* 4H-SiC(0001), with one OH on each top Si atom, ordered monolayer of the silanetriol C8H20O3Si (O-H* + R-Si(OH)3 → O-Si(OH)2R* + H2O, R = octyl), packing density 3.49 molecules/nm², 2 per supercell: rev-vdW-DF2 (remark: not checked against measurements; on the hexagonally stacked one of this polytype's two terraces; the silanes aren't cross-linked) reaction energy per molecule (from the uncoated surface and the gas, negative if favourable) -0.97 eV, reaction energy per area (from the uncoated surface and the gas, negative if favourable) -3.4 eV/nm²